| crystal | symmetry | method | B_0 [GPa] |
|---|---|---|---|
| AgCuSc2O4 | R-3m | r2SCAN+rVV10 | 146 |
| CuGeSbTe | R3m | r2SCAN+rVV10 | 59 |
| Ni3Pt6InSn2Sb6 | P-62m | r²SCAN | 136 |
| Ag8Ru8O27 | P-4m2 | r2SCAN+U | 149 |